Computed values

Zr3O (space group R-3c), boron atom occupying an oxygen lattice site (B_O), 1-in-8 replacement; DFT-r2SCAN; ΔE_sub 5.60 eV
CaY3Al8 (space group R3m), gallium atom occupying an aluminum lattice site (Ga_Al) (site 3 of 4), 1-in-32 replacement; DFT-r2SCAN; ΔE_sub -0.16 eV
Pd8SnAs2 (space group P-1), cadmium atom occupying a palladium lattice site (Cd_Pd) (13-fold site), 1-in-24 replacement; vdW-DF2 (remark: doubtful: it includes the strain energy of another functional's geometry); ΔE_sub -0.29 eV
Sc4Ge2O (space group I4/mmm), silicon atom occupying a germanium lattice site (Si_Ge), 1-in-10 replacement; DFT-PBEsol; ΔE_sub 0.25 eV
Hf2SSe3 (space group P3m1), zirconium atom occupying a hafnium lattice site (Zr_Hf) (next to 6 Se), 1-in-8 replacement; DFT-r2SCAN (remark: doubtful: it includes the strain energy of another functional's geometry); ΔE_sub -0.03 eV
TaWN (space group P31m), C substituting for N (site 2 of 2), 1 in 9; DFT-PBEsol; ΔE_sub 0.71 eV
YAl6 (space group P4/nbm), lanthanum atom occupying an yttrium lattice site (La_Y), 1-in-4 replacement; DFT-r2SCAN; ΔE_sub -0.09 eV
InPS2Se2 (space group P1), zinc atom occupying an indium lattice site (Zn_In), 1-in-6 replacement; DFT-r2SCAN; ΔE_sub 1.06 eV
Ca2HfO4 (space group Pbam), zirconium atom occupying a hafnium lattice site (Zr_Hf), 1-in-4 replacement; DFT-r2SCAN (remark: doubtful); ΔE_sub 0.21 eV
NiAgCu2Al6 (space group P3m1), manganese atom occupying a nickel lattice site (Mn_Ni), 1-in-4 replacement; r2SCAN+rVV10 (remark: doubtful: it includes the strain energy of another functional's geometry); ΔE_sub 0.90 eV
MgCd7S4Se4 (space group P1), Zn substituting for Cd (site 2 of 7), 1 in 14; DFT-HSE06 (remark: doubtful: it includes the strain energy of another functional's geometry); ΔE_sub -0.19 eV
Y3RhGe3 (space group P-1), arsenic atom occupying a germanium lattice site (As_Ge) (next to 1 Ge, 3 Rh and 5 Y), 1-in-12 replacement; PET-OMat-S (machine-learned potential); ΔE_sub -0.28 eV
Pd3NiSe6 (space group R3), bromine atom occupying a selenium lattice site (Br_Se) (site 1 of 2), 1-in-24 replacement; DFT-r2SCAN; ΔE_sub 0.03 eV
Sc2Ir3Rh3B4 (space group P2/m), gold atom occupying a rhodium lattice site (Au_Rh) (site 1 of 3), 1-in-6 replacement; AM05 (remark: doubtful: it includes the strain energy of another functional's geometry); ΔE_sub 1.65 eV
Au2Zn2Al (space group P2/c), Ge substituting for Al, 1 in 6; SevenNet-0 (machine-learned potential) (remark: doubtful); ΔE_sub 0.89 eV
ZrPtSSe3, Y substituting for Zr in a sheet, 1 in 6; BLYP (remark: doubtful: it includes the strain energy of another functional's geometry); ΔE_sub 0.02 eV
FeSi2 (space group Cmce), sulfur atom occupying a silicon lattice site (S_Si) (site 2 of 2), 1-in-16 replacement; MACE-MPA-0 (machine-learned potential); ΔE_sub 1.11 eV
ScAlGe (space group P4/nmm), hafnium atom occupying a scandium lattice site (Hf_Sc), 1-in-8 replacement; DFT-PBEsol; ΔE_sub 0.28 eV
Sc3GaAl2N6 (space group P3m1), phosphorus atom occupying a nitrogen lattice site (P_N) (site 6 of 6), 1-in-18 replacement; MACE-MPA-0 (machine-learned potential); ΔE_sub 1.31 eV
Ta3Ir (space group Pm-3n), Pt substituting for Ir, 1 in 8; DFT-PBEsol (remark: doubtful); ΔE_sub 0.06 eV
Cs2CaCd2Te4 (space group P-1), Ba substituting for Cs, 1 in 8; DFT (LDA) (remark: doubtful: it includes the strain energy of another functional's geometry); ΔE_sub -0.07 eV
Mg2RuH4 (space group Cmcm), sodium atom occupying a magnesium lattice site (Na_Mg), 1-in-16 replacement; r2SCAN+D3(BJ); ΔE_sub 1.57 eV
MgCd2HgS4 (space group Pm), Sb substituting for Mg, 1 in 4; r2SCAN+rVV10; ΔE_sub 4.63 eV
TlSnGaF6 (space group P3), lead atom occupying a tin lattice site (Pb_Sn), 1-in-6 replacement; PET-OMat-S (machine-learned potential); ΔE_sub -0.36 eV
La3CuSiS7 (space group P63), selenium atom occupying a sulfur lattice site (Se_S) (site 3 of 3), 1-in-28 replacement; DFT-r2SCAN; ΔE_sub 0.51 eV
Fe4Al3B2 (space group P4/mmm), silicon atom occupying an aluminum lattice site (Si_Al) (next to 2 Al, 4 B and 8 Fe), 1-in-12 replacement; OFR2 (remark: doubtful: it includes the strain energy of another functional's geometry); ΔE_sub 0.23 eV
Ta2V2GeSi (space group P4mm), Al substituting for Ge, 1 in 4; SOGGA (remark: doubtful: it includes the strain energy of another functional's geometry); ΔE_sub 0.96 eV
Nb2AlSb3 (space group P-4m2), silicon atom occupying an antimony lattice site (Si_Sb) (8-fold site), 1-in-24 replacement; SG4; ΔE_sub -0.79 eV
Ag2HgSiS4 (space group Pmn21), copper atom occupying a mercury lattice site (Cu_Hg), 1-in-4 replacement; DFT (LDA) (remark: doubtful: it includes the strain energy of another functional's geometry); ΔE_sub 0.11 eV
SrMgInAl2 (space group Imm2), calcium atom occupying a strontium lattice site (Ca_Sr), 1-in-9 replacement; SG4 (remark: doubtful: it includes the strain energy of another functional's geometry); ΔE_sub 0.22 eV
SrAl4O7 (space group C2/c), antimony atom occupying an aluminum lattice site (Sb_Al) (site 2 of 2), 1-in-16 replacement; r2SCAN+D3(BJ); ΔE_sub 5.88 eV
Pt2Si3 (space group P63/mmc), titanium atom occupying a silicon lattice site (Ti_Si) (4-fold site), 1-in-18 replacement; DFT-HSE06 (remark: doubtful: it includes the strain energy of another functional's geometry); ΔE_sub -0.63 eV